DFT (PBEsol) run on 3-atom Au cluster on Ru(0001), with a full layer of H in fcc hollows, lowest form found, unreacted with the surface (remark: the same calculation in r2SCAN+rVV10 missed its lab check; rests on an intact structure that is metastable against reacting with the surface) finished: energy released per atom when isolated adatoms aggregate into the cluster (positive if exothermic) = 0.55 eV, dissociation energy for loss of one atom as an isolated adatom = 1.53 eV
binary-encounter-Bethe (BEB) theory on Hartree-Fock orbitals with an ωB97M-V threshold run on gaseous BaCl, name: barium monochloride (remark: not checked against measurements; too low, as an outer core shell is left out) finished: maximum total EI cross section = 10.1 Å², electron energy at the ionization cross section maximum = 38 eV
r2SCAN meta-GGA run on 4H-SiC [P63mc, #186], bromine atom occupying a carbon lattice site (BrC), on the 2b site with 4 Si neighbours at a mean 1.88 Å (remark: this charge state isn't settled) finished: distance between Br and its nearest neighbor Si in the -1 charge state = 2.32 Å, distance of the Br atom from the lattice site, charge -1 = 0.03 Å
PBEsol on HSE06 geometries run on Al2O3/In-terminated InAs(001), model's only O atom bonded to three Al and one In in the amorphous Al2O3 in a stack (remark: atoms' shifts narrowly missed their lab check; one small model of the interface) finished: initial-state O 1s chemical shift referenced to the mean peak position inside the amorphous Al2O3 layer = -0.09 eV
harmonic transition-state theory on optB88-vdW//rev-vdW-DF2 run on reaction Zr(N(CH3)2)4* → Zr(N(CH3)2)3* + N(CH3)2* on Si-terminated ZrSi2(021) (axes c < a < b) (remark: the same calculation in rev-vdW-DF2 missed its lab check on barriers) finished: log10 of the forward rate constant in s⁻¹ at 200 °C = 9.7, log10 of the forward rate constant in s⁻¹ at 300 °C = 10.3, log10 of the forward rate constant in s⁻¹ at 400 °C = 10.8, log10 kb (s⁻¹ per site, unit coverages) at 300 °C = 2.0, log10 of the reaction probability per incident gas molecule at 300 °C = 0.0
HSE06 ΔSCF on r²SCAN+rVV10 geometries run on clean m-ZrO2(-111), B atom (in B2H6; bonded to 4 H, and to Zr of the surface) of reacted B2H6 (rearranged), coverage 0.75 per nm² (remark: its lab check passed, but had no case like this; other products may be lower) finished: B 1s XPS binding energy referred to the vacuum level of the surface before adsorption and calibrated to a single measured peak = 193.29 eV
HSE06 on r²SCAN geometries run on isolated Na atom dissolved in a-SiO2 (OH:Si = 1:6), Fermi level at mid-gap (remark: not checked against measurements; the glass is a bond-switching model) finished: q of the most stable charge state = 1 e
RPBE-D3//r²SCAN+rVV10 run on N* on β-Si3N4(0001) covered with 6.0 NH2 and 6.0 NH per nm², coverage 0.67 per nm² (remark: not checked against measurements; at best metastable, as a reacted form is lower in r2SCAN+rVV10; a bond of the surface opens) finished: adsorption energy (negative if bound) = -1.55 eV, adsorption energy relative to ½ N2 = 3.51 eV
r²SCAN + Boltzmann transport run on L10 TiAl(111) with a flat, clean surface, primitive surface cell (remark: this method missed its lab check on pure metals) finished: complement of the specularity parameter, 1 - p (0 for specular scattering) = 0.831, direction-averaged (ρ − ρ_bulk)·d per surface of a thick film = 15.15 μΩ cm nm, resistivity size-effect coefficient per surface, Δρ × t, thick-film limit, transport along [1-10] = 12.28 μΩ cm nm, resistivity size-effect coefficient per surface, Δρ × t, thick-film limit, transport along [11-2] = 18.03 μΩ cm nm, diffuse scattering fraction 1 - p before relaxation (0 for specular scattering) = 0.808, dρ/d(1/t) per surface in the thick-film limit for specularity parameter p = 0 = 18.24 μΩ cm nm
ωB97X-D3(BJ) run on gaseous FeCpH(CO)2⁻, doublet, anion of: dicarbonyl(cyclopentadienyl)hydridoiron finished: spin population (Hirshfeld) of the terminal hydrogen attached to the central iron = -0.03, Hirshfeld spin population per carbonyl ligand (minimum value) = -0.01, highest Hirshfeld spin population on one carbonyl ligand = 0.04
optB88-vdW//PBE0-D3(BJ) run on gas-phase reaction Al(CH3CH(CH2)CH3)2Cp → Al(CH3CH(CH2)CH3)(CH3CHCH2)Cp + CH3 (remark: not checked against measurements) finished: 298 K enthalpy of reaction = 303.8 kJ/mol
HSE06 on r²SCAN geometries run on amorphous In-Ga-Zn oxide (In:Ga:Zn = 1:3:2), Ga atom (bonded to 4 O; to 5 O without the defect; 2.42 Å from the defect) at an O vacancy holding one H (charge -1; as H on metal; the missing O was bonded to 3 Ga and 1 Zn; nearest metals Ga at 2.0 Å, Ga at 2.2 Å, Ga at 2.4 Å, Zn at 2.4 Å and Ga at 3.0 Å) (remark: such values missed their lab check; a learned potential made the glass; it may ionize in a larger cell; metals trap two of the electrons, and in HSE06 such forms are almost never as stable as charge +1; includes a lasting rearrangement of the glass) finished: C_Q (e²qQ/h) of ⁷¹Ga = -21.0 MHz
r2SCAN meta-GGA run on a-InGaZnO4 (cooling rate 270 K/ps), O atom (bonded to 1 In, 2 Ga and 1 Zn at 1.88 to 2.34 Å), defect-free, quenched sample 5 (remark: such values missed their lab check; a learned potential made the glass) finished: oxygen-17 quadrupolar coupling C_Q = -3.02 MHz, EFG asymmetry parameter η = 0.56
r²SCAN+rVV10 run on one Ne atom on free-standing monolayer 1H-MoS2 with O in place of one S of the upper face (remark: r2SCAN+rVV10 missed its lab check on the few such cases measured; bonds of the sheet break open; new bonds form within the sheet) finished: saddle-point energy for passage through the sheet, referenced to the gas phase = 8.43 eV
LAK on r²SCAN geometries run on In-Ga-Zn oxide (amorphous, 2:1:1 metal atomic ratio), O atom (bonded to 1 In, 1 Ga and 1 Zn; 2.72 Å from the defect) at an O vacancy holding one H (charge -1; as H on metal; the missing O was bonded to 1 In and 2 Ga; nearest metals Ga at 1.9 Å, In at 2.0 Å, Ga at 2.7 Å, Zn at 3.1 Å and Zn at 3.3 Å) (remark: such values missed their lab check; a learned potential made the glass; it may ionize in a larger cell; metals trap two of the electrons, and in HSE06 such forms are almost never as stable as charge +1) finished: oxygen-17 quadrupolar coupling C_Q = 4.69 MHz
CCSD(T)//PBE0-D3(BJ) run on gas-phase reaction TiCl3(SH) → TiCl3 + SH (remark: not checked against measurements) finished: bond strength as the dissociation enthalpy at T = 298 K = 274.2 kJ/mol
HSE06 on r²SCAN geometries run on SnO2 (tetragonal, P42/mnm) with 4.17% Nb occupancy of the Sn site (1.1×10²¹ cm⁻³), periodic array of neutral dopants, at the undoped r2SCAN lattice, no spin-orbit coupling (remark: not checked against measurements) finished: calculated band gap Eg of the undoped host = 2.828 eV, calculated HOMO–LUMO gap of the doped supercell over the sampled k-points = 0.037 eV
r²SCAN with HSE06 band edges run on rutile TiO2 [P42/mnm, #136], lanthanum atom occupying a titanium lattice site (LaTi), with the pure elements as reservoirs (remark: not converged with the cell's size; not checked against measurements) finished: E_form (EF at midgap) = 2.42 eV, most stable charge state with the Fermi level at midgap = -1 e
r²SCAN+rVV10 run on clean amorphous HfO2 surface, etch step *HfBr3 + HBr(g) → *HfBr3-Br + H (on 1 O) (HBr splitting its H-Br bond; once the site has reacted with 3 HBr), 1.19 nm² cell (remark: one patch of a glass that a learned potential made) finished: ZPVE correction to the adsorption energy before reaction = 0.03 eV
optB88-vdW//rev-vdW-DF2 run on CH3CH2CH2 adsorbed on Al-terminated θ-CuAl2(001) (remark: the same calculation in rev-vdW-DF2 missed its lab check) finished: ΔEf [CH4(g)/H2(g) reference] = 1.34 eV
r²SCAN+rVV10 run on bare (0001)-oriented cobalt surface, C atom (bonded to O and Mo, and to 2 Co of the surface) of intact adsorbed Mo(CO)6, coverage 1.19 per nm² (remark: at best metastable, as a reacted form is lower) finished: interatomic distance between bonded C and O atoms = 1.21 Å, interatomic distance between bonded C and Mo atoms = 2.14 Å, minimum adsorbate–substrate bond length d(C–Co) = 1.90 Å, maximum C–Co bond distance to the substrate = 2.25 Å, height relative to the topmost heavy atom of the surface before adsorption = 1.7 Å
LAK + Boltzmann transport with a constant mean free path run on BaZnSn [P63/mmc, #194], r2SCAN structure (remark: not checked against measurements) finished: transverse orbital magnetoresistance Δρ/ρ at Bλ = 100 T nm (averaged over three axes) = 1.5 %, transverse orbital magnetoresistance Δρ/ρ at Bλ = 1000 T nm (averaged over three axes) = 99 %, ordinary (orbital) longitudinal magnetoresistance averaged over three axes at a field–mean-free-path product of 100 T nm = 0.10 %, ordinary (orbital) longitudinal magnetoresistance averaged over three axes at a field–mean-free-path product of 1000 T nm = 2.8 %
HSE06 hybrid DFT run on interstitial O in amorphous In-Ga-Zn oxide (In:Ga:Zn = 1:3:6), at a site where it rests at charge 0 as a peroxide ion, with O bonded to Ga at 1.92 Å, Zn at 2.23 Å, and O bonded to Ga at 1.92 Å, Ga at 1.94 Å, Fermi level at the conduction band minimum, against ½O2 (remark: a learned potential made the glass; not checked against measurements, and a related check on crystals missed; a single hole may be bound too weakly; one site in one model; a lower form of another sort isn't counted) finished: defect formation energy, q = -1 = 0.43 eV
transition-state theory on r²SCAN+rVV10 run on H-terminated Si(100)-(2×1), one H per surface dimer atom, reaction Si-H* + TiBr4 → Si-TiBr3* + HBr, 1.18 nm² cell, gas at 10 Pa (remark: this method missed its lab check on sticking probabilities; with estimated vibrations) finished: log10 of the first-order pre-exponential factor for reaction of the adsorbed species in s⁻¹ at 250 °C = 12.1, log10 of the forward rate constant from the adsorbed state (s⁻¹) at 250 °C = -3.2